Computed values

MS2 run on rhombohedral AlScO₃ (R3c) finished: hole conductivity effective mass (directional harmonic mean) = 1.084 m0
revTPSS run on cubic TaTl₃Se₄ (I4̄3m) finished: hole conductivity effective mass (directional harmonic mean) = 0.754 m0
DFT (PBEsol) run on spinel Y₂CdSe₄ (Fd3̄m) finished: hole conductivity effective mass (directional harmonic mean) = 0.314 m0
DFT (PBE) run on monoclinic In₃Sc₄N₇ (C2/m), uniaxially strained by +1% along [010] finished: hole conductivity effective mass (directional harmonic mean) = 0.473 m0, energy relative to the unstrained structure = 0.832 meV atom⁻¹, uniaxial normal stress (compression negative) = 2.173 GPa
rev-vdW-DF2 run on tetragonal PbSrF₄ (P4/nmm) (remark: doubtful) finished: hole conductivity effective mass (directional harmonic mean) = 3.107 m0
GLLB-SC run on SnGeSi8C10 (Pm) finished: hole conductivity effective mass (directional harmonic mean) = 0.656 m0
DFT (PBE) run on TlScF4 (P4/mmm) (remark: doubtful) finished: hole conductivity effective mass (directional harmonic mean) = 1.882 m0
DFT (PBE) run on orthorhombic HfCd₂O₄ (Pbam) finished: hole conductivity effective mass (directional harmonic mean) = 1.128 m0, G_VRH = 42.49 GPa, aggregate Young's modulus Y (VRH) = 110.5 GPa
DFT-LDA run on rhombohedral PtSn₃S₈ (R3̄m) finished: hole conductivity effective mass (directional harmonic mean) = 1.224 m0
DFT-LDA run on cubic ZrHfBa₂O₆ (Fm3̄m), at p = 3 GPa (remark: doubtful) finished: hole conductivity effective mass (directional harmonic mean) = 1.183 m0
DFT-LDA run on α-GaPO₄ (P3₁21), +3.6% equibiaxial strain in (0001), other strain components zero (remark: doubtful) finished: hole conductivity effective mass (directional harmonic mean) = 5.632 m0
PBE+D3(BJ) run on orthorhombic SiSe₂ (Ibam), uniaxially strained by -1.2% along [001] finished: hole conductivity effective mass (directional harmonic mean) = 1.187 m0, energy relative to the unstrained structure = 1.241 meV atom⁻¹, uniaxial normal stress (compression negative) = -1.061 GPa
DFT (PBE) run on tetragonal NbScSr₂O₆ (P4/mmm) (remark: doubtful) finished: hole conductivity effective mass (directional harmonic mean) = 1.579 m0
DFT (r2SCAN) run on trigonal Nb₂Pb₄O₉ (P3̄m1), at p = 8 GPa finished: hole conductivity effective mass (directional harmonic mean) = 1.660 m0
DFT (PBE) run on TiO2-II (Pbcn), -1% uniaxial strain along [010] finished: hole conductivity effective mass (directional harmonic mean) = 2.036 m0, energy relative to the unstrained structure = 0.719 meV atom⁻¹, uniaxial normal stress (compression negative) = -2.000 GPa; vs experiment: unstrained TiO2 (anatase, I41/amd): hole mass 0.8 m_e (298 K)
DFT-LDA run on monoclinic Ni₂Cl₃Br (C2/m), +3% equibiaxial strain in (001), other strain components zero finished: hole conductivity effective mass (directional harmonic mean) = 1.178 m0, maximum site-projected spin moment = 1.407 μB